First-principles data

Task: estimate the optB88-vdW result for Zr5AsPTe4 [No. 160].
Answer: density of states within about 0.4 eV of the Fermi level 0.331 states/eV per atom

Q: What does r²SCAN+D3(BJ) give for a 2D sheet of BiSbSe3 (remark: doubtful)?
A: The electron affinity is 5.01 eV.

Task: estimate the PBE+D3(BJ) result for NbSnS4 [No. 187].
Answer: density of states within about 0.2 eV of the Fermi level 0.552 states/eV per atom

Task: estimate the PET-OMAD-S (machine-learned potential) result for HfTa5C6 [No. 164].
Answer: shear modulus (Hill average) 164.6 GPa, Young's modulus (Hill average) 416.1 GPa, elastic constant C11 503.0 GPa, elastic constant C12 165.4 GPa, elastic constant C13 215.0 GPa and elastic constant C33 447.8 GPa

Task: estimate the optB88-vdW result for TiGeO4 [No. 65] (-0.8% (001) biaxial strain).
Answer: energy relative to the unstrained cell 1.491 meV/atom and mean in-plane stress, positive in tension -2.942 GPa

Task: estimate the optB88-vdW result for WSeTe [No. 186] (uniaxial strain ∥ [11-20]: +2%) (remark: doubtful).
Answer: mean electron effective mass 0.56 electron masses

Q: What does LDA give for monoclinic MnSb2S4 [C2/m] (-1.5% biaxial strain in the (001) plane)?
A: The largest spin moment on one atom is 4.130 μB.

Task: estimate the LDA result for PtNiGeSi [Pmn21] (+2.4% biaxial strain in the (100) plane, other dimensions held) (remark: doubtful: the k-mesh, or the interpolation on it, may be too coarse).
Answer: density of states within about 0.2 eV of the Fermi level 0.309 states/eV per atom